{"compound": "rhombohedral AlBAs2(11-20) surface", "space_group": "R3m", "system": "7.3 Å thick", "method": "PBEsol", "surface energy [J/m²]": 0.65}
{"compound": "tetragonal MnCo4Ga5(110) surface", "space_group": "P4/mmm", "system": "5.9 Å thick", "method": "HSE06", "remark": "doubtful: it includes the strain energy of another functional's geometry", "surface energy [J/m²]": 0.84}
{"compound": "ScZrN2", "space_group": "R-3m", "system": "(11-20) surface, 11.2 Å film", "method": "HSE06", "remark": "doubtful: it includes the strain energy of another functional's geometry", "surface energy [J/m²]": 3.00}
{"compound": "tetragonal Y2NiAl4Si2(001) surface", "space_group": "I4/mmm", "system": "9.5 Å thick", "method": "r2SCAN", "surface energy [J/m²]": 1.23}
{"compound": "Ra2CaSeO6", "space_group": "Fm-3m", "system": "(110) surface, 11.7 Å film", "method": "r2SCAN", "surface energy [J/m²]": 1.23}
{"compound": "SrIn2N2", "space_group": "P63/mmc", "system": "(11-20) surface, 3.5 Å film", "method": "BEEF-vdW", "remark": "doubtful: it includes the strain energy of another functional's geometry", "surface energy [J/m²]": 0.75}
{"compound": "tetragonal Sc5RhIn4(110) surface", "space_group": "P4/mmm", "system": "8.9 Å thick", "method": "LDA", "remark": "doubtful: it includes the strain energy of another functional's geometry", "surface energy [J/m²]": 1.37}
{"compound": "monoclinic MgHgS2(010) surface", "space_group": "Cm", "system": "9.4 Å thick", "method": "LDA", "remark": "doubtful: it includes the strain energy of another functional's geometry", "surface energy [J/m²]": 0.52}